Experimentally, Ti2AlC (P63/mmc) has a resistivity of 39 μΩ cm (300 K). We ran r2SCAN on Ti2AlC MAX phase and found that its phonon-limited basal-plane resistivity at 300 K is 8.382 μΩ·cm, its phonon-limited electrical resistivity ρ_c at 300 K is 32.86 μΩ·cm, its λ_e-ph is 0.161 and its electron mean free path (EMFP) at 300 K is 15.67 nm.